At the ωB97M-V//r2SCAN+rVV10 level, MeOH adsorbed on bare anatase TiO2(001) (non-dissociative adsorption, θ = 0.78 nm⁻²) (remark: the real surface's reconstruction is left out; the surface is metastable, as it has a lower form; at best metastable, as a reacted form is lower in r2SCAN+rVV10) shows an adsorption energy (negative if bound) of -1.09 eV.
According to ωB97M-V//r2SCAN+rVV10, the reaction O-H* + SiH2(NEt2)2 → O-SiH2(NEt2)* + HNEt2 (first ligand exchange) on hydroxylated monoclinic HfO2(-111), with 2.3 terminal OH and 2.3 bridging OH per nm² (1.31 nm² cell) (remark: r2SCAN+rVV10 missed its lab check on barriers; a barrierless path may exist; a higher saddle may lie on the way; a lower path may exist; the reference surface relaxed to a lower form) has a forward reaction barrier from the adsorbed state of 0.38 eV.
At the harmonic transition-state theory on rev-vdW-DF2 level, H₂O* → OH* + H* on D0₂₃-ZrAl₃(110), Al-terminated (remark: this method missed its lab check on barriers) shows a log10 of the rate constant of the forward reaction in s⁻¹ at 200 °C of 9.7, a log10 of the rate constant of the forward reaction in s⁻¹ at 300 °C of 10.1, a log10 of the rate constant of the forward reaction in s⁻¹ at 400 °C of 10.5, a log₁₀(k_−1/s⁻¹), reverse step, per site with θ = 1 for each reacting adsorbate, T = 300 °C of -1.8 and a log10 of the reaction probability per incident gas molecule at 300 °C of -0.5.
At the harmonic transition-state theory on rev-vdW-DF2 level, the decomposition of WF₆* to WF₅* + F* over silicon-terminated tetragonal WSi₂(112) with preadsorbed tungsten (18.5 atoms/nm²) (1.24 nm² surface supercell) (remark: this method missed its lab check on clean surfaces' barriers; the layer is metastable; only an estimate, as no saddle converged; may be too fast, as any rise to the separated fragments isn't counted) shows a log10 of the reaction probability per incident gas molecule at 300 °C of 0.0.
At the r2SCAN+rVV10 level, hydroxylated monoclinic ZrO2(001), with 7.5 bridging OH per nm², after replacing 3.7 OH per nm² by Cl (1.07 nm² cell) (remark: from a provisional projection) shows a mean ICOHP of the intact Zr–O back bonds before modification, for surface Zr bonded to 1 Cl of the added atoms of -4.47 eV and a mean ICOHP of the intact Zr–O back bonds after modification, for surface Zr bonded to 1 added Cl of -4.51 eV.
According to r2SCAN with semicore states, an In atom (bonded to 5 O at 2.08 to 2.14 Å) in In₂O₃ (amorphous) (no defects, quench #7) (remark: such values missed their lab check, which had only other elements; a learned potential made the glass) has a ¹¹⁵In nuclear quadrupole coupling constant (C_Q) of 238 MHz.
At the r2SCAN+rVV10 level, a 6-atom Fe cluster on bare ZrN(100) (lowest form found, unreacted with the surface) (remark: this method missed its lab check; its magnetic state differs between methods) shows a −E_form per atom of the adsorbed cluster, relative to isolated adatoms (positive = stable) of 0.58 eV, a single-atom removal energy, referenced to an isolated adatom on the surface of 0.76 eV, a per-atom energy with the bulk metal as zero of 1.18 eV, an average binding energy per atom of the supported cluster, free-atom reference (positive = bound) of 3.70 eV, an energy to split into supported clusters of 4 and 2 atoms of 1.59 eV and an energy to split into supported clusters of 3 and 3 atoms of 2.34 eV.
At the LAK + Landauer transport level, substitutional Cu (Ni site) at the (011) twin boundary of NiSi in the MnP structure (solute coverage of 1.51 nm⁻²) (remark: the same calculation in r2SCAN missed its lab check on pure metals' clean boundaries; may not be converged) shows an added area-specific resistance vs. the undoped boundary of -0.12 fΩ m², a RA of 1.76 fΩ m², a mean electron reflectance of 49.7 % and an area-normalised Landauer conductance, G/A of 0.2815 ×10¹⁵ S/m².
At the binary-encounter-Bethe (BEB) theory on G0W0 levels//ωB97X-D3(BJ) level, gaseous BHBr2 (name: dibromoborane) (remark: not checked against measurements) shows an electron-impact TICS at 100 eV of 9.83 Å², an electron-impact TICS at 200 eV of 7.35 Å², an electron-impact TICS at 500 eV of 4.11 Å² and an electron-impact TICS at 1000 eV of 2.44 Å².
According to r2SCAN meta-GGA, extra H atom at an interstitial site near the amorphous ZrO₂/amorphous Al₂O₃ interface (4.2 Å from interface 2 in a-ZrO₂, bonded to 1 O for q = +1 and to 2 Zr for q = -2) (remark: one site in one model; a metastable level in HSE06; the glass itself may hold the carrier; the H stays a proton, with its electrons on the stack's own atoms; the same calculation in HSE06 missed its lab check) has a (+1/0) charge transition level above the a-ZrO₂ VBM of 3.82 eV.
According to DFT (PBEsol), Ta transport along the Σ11 (113)/[11̄0] symmetric tilt grain boundary in face-centred cubic Rh (remark: the same calculation in r2SCAN missed its lab check) has a vacancy-mediated migration barrier of substitutional Ta on Rh sites along [11̄0], as an Ta–vacancy pair of 0.98 eV and a vacancy-mediated migration barrier of substitutional Ta on Rh sites along [332̄], as an Ta–vacancy pair of 2.08 eV.
According to r2SCAN+rVV10, the reaction O-Hf(C5H5)(NMe2)2* + N2H4 → O-Hf(C5H5)(NMe2)(NHNH2)* + HNMe2 (co-reactant's ligand exchange; following O-H* + HfCp(NMe2)3 → O-Hf(C5H5)(NMe2)2* + HNMe2; the grafted Hf is bonded to one O of the surface) on SiO₂(101) surface (α-cristobalite) bearing 4.9 OH/nm² as single silanols (surface cell area 1.63 nm²) (remark: this method missed its lab check on barriers; a lower path may exist) has a forward reaction barrier from the adsorbed state of 1.38 eV, a relative energy of the transition state (zero = separated reactants) of 0.46 eV and a ΔE‡_rev (adsorbed products) of 1.10 eV.
At the HSE06 hybrid DFT level, a substitutional Mo impurity at the Al site in alpha-aluminium oxide (charge +1, spin 1, about C1 symmetry, nucleus: Mo with 6 O at 1.94 to 2.05 Å, part of the defect and with the most spin) (remark: transition-metal guests' couplings missed their lab check; the orbital term is left out, and may be large) shows a ⁹⁵Mo HFC tensor principal component closest to zero of 62.9 MHz, an intermediate-magnitude principal value of the ⁹⁵Mo hyperfine tensor of 90.4 MHz, a ⁹⁵Mo principal hyperfine coupling constant of largest magnitude of 116 MHz and a core-polarisation component of the molybdenum-95 isotropic hyperfine interaction of 18.0 MHz.
At the r2SCAN+rVV10 level, Sc-substituted polar orthorhombic Hf₀.₅Zr₀.₅O₂ with Sc on 12.5% of cation sites and 3.12% of the O sites vacant to compensate it ((001) film, -2% biaxial strain, Hf₁₄Zr₁₄Sc₄O₆₂ SQS cell, homogeneous polarization switching via Pbcm with O crossing the cation planes) (remark: the polar phase is strongly distorted) shows a mean displacement of the anion sublattice relative to the cation sublattice of 0.802 Å and a path-averaged effective charge of an anion of -1.97 e.
According to HSE06 hybrid DFT, Ni on Ce's site in ceria (CeO2) (space group Fm-3m) (remark: less sure for a partly filled d or f shell; r2SCAN misplaces the host's 4f levels; the host's gap may be too narrow; this method missed its lab check) has an ε(3+/5+) − E_v of 1.02 eV, an E_c − ε(3+/5+) of 2.61 eV, an ε(2-/-) − E_v of 2.07 eV and an E_c − ε(2-/-) of 1.56 eV.
At the DFT (PBEsol) level, Lu-substituted polar orthorhombic Hf₀.₅Zr₀.₅O₂ with Lu on 6.25% of cation sites and 1.56% of the O sites vacant to compensate it (uniform switching with polar-spacer interchange, (111) film, ε_biax = 0%, one quasirandom Hf₁₅Zr₁₅Lu₂O₆₃ cell) (remark: the same calculation in r2SCAN+rVV10 missed its lab check; real films switch at far lower fields) shows an intrinsic E_c from the steepest slope of the path (forward) of 10.8 MV/cm and a backward-switching intrinsic E_c, from the steepest gradient of the energy–polarization path of 9.5 MV/cm.
At the r2SCAN-D4//ωB97X-D3(BJ) level, the gas-phase abstraction VCl4 + SiCl3 → VCl3 + SiCl4 (remark: the same calculation in ωB97M-V missed its lab check on transition metals' reaction enthalpies) shows a ΔH of reaction at 298 K of -112.3 kJ mol⁻¹.
At the HSE06 hybrid DFT level, interstitial H in non-crystalline Sn-Zn oxide of metal ratio Sn:Zn = 1:2 (remark: a learned potential made the glass; not checked against measurements; the RPA puts such levels lower in energy) shows a standard deviation across samples of the (+1/-1) charge transition level, using the most stable site for each charge state (hydride only for charge -1) of 0.09 eV.
According to optB88-vdW//rev-vdW-DF2, the step SiH₄* + F* -> SiH₃* + HF* on Si-terminated C54 TiSi₂(111) at 15.4 F per nm² precoverage (1.36 nm² surface supercell) (remark: the same calculation in rev-vdW-DF2 missed its lab check on clean surfaces' barriers; the surface itself rearranges; the layer rearranges into a lower form than its reference; the layer has a lower arrangement that the search missed; may include a further rebuilding of the surface; the products may have a lower form, or attract; a lower path may have been missed) has a reverse activation energy relative to the separately adsorbed products of 0.00 eV.
According to RPBE ΔSCF on r2SCAN+rVV10 geometries, an N atom (in C6H18N3Ti; bonded to 2 C and Ti) of the adsorbed product of the step Ti(NMe2)4 → Ti(NMe2)3* + NMe2* on bare Pd(111) (coverage 0.95 per nm²) (remark: not checked against measurements; the product may have lower forms) has a N 1s BE shift vs. N bonded to 2 C and Ti in Ti(NMe2)4(g) (adsorbate-free surface WF added) of 0.05 eV.
At the HISS level, substitutional C on the Si site near the SiO₂/4H-SiC(112̄0) interface (2.3 Å into the 4H-SiC from interface 1) (remark: one site in one model; shallow levels aren't counted) shows a trap charge state in equilibrium with E_F at E_v of 4H-SiC of 1 e and a stable charge q for a Fermi energy at the 4H-SiC conduction-band edge of 0.00 e.
At the HSE06 hybrid DFT level, a substitutional Be impurity at the Al site paired with a H interstitial defect in wurtzite aluminium nitride (charge -1, spin 1/2, about Cs symmetry, nucleus: N with 1 Be at 1.86 Å, 3 Al at 1.87 to 1.91 Å and 1 H at 2.01 Å, 2.01 Å from the atom with the most spin, mean of 2 alike) (remark: this charge is never the stable one) shows a l = 1 component of the spin population in the atom's PAW sphere of 0.059 electrons.
According to r2SCAN molecular dynamics, the recoil ejection of N from the surface of clean Cu(111) surface after addition of 9.1 N/nm² (single trajectory, topmost N bonded to 3 Cu atoms of the slab and given 5.748 eV of kinetic energy along the outward normal, 0.66 nm² supercell, T = 0 K) has a magnetic moment from the spin density inside the N's atomic spheres at a simulation time of 6.23 fs of 0.50 μB, a magnetic moment from the spin density inside the N's atomic spheres at a simulation time of 13.92 fs of 0.83 μB, a magnetic moment from the spin density inside the N's atomic spheres at a simulation time of 24.81 fs of 1.42 μB, a magnetic moment from the spin density inside the N's atomic spheres at a simulation time of 37.88 fs of 1.68 μB, a magnetic moment from the spin density inside the N's atomic spheres at a simulation time of 60.34 fs of 1.84 μB and a magnetic moment from the spin density inside the N's atomic spheres at a simulation time of 88.41 fs of 1.90 μB.
According to rev-vdW-DF2, the band of the antisymmetric Si-N stretch of NH bonded to two Si (one mode per cell) at the reacting site after the step N-H* + HfBr4 → N-HfBr3* + HBr on β-Si₃N₄(0001) with 6.0 NH₂/nm² and 6.0 NH/nm² (1.5 nm² supercell) (remark: not checked against measurements; the product may have lower forms) has an I_IR per cell (E ⊥ surface) of 4.9 km/mol.